Calculated properties

NiMoSb2 (nickel molybdenum antimonide) (P6_3/mmc, No. 194) by HSE06 => volume per atom 18.2 Å3/atom
LiNbFeSn intermetallic (F-43m, No. 216), ε_biax = +0.5% in the (001) plane by HSE06 => volume per atom 14.1 Å3/atom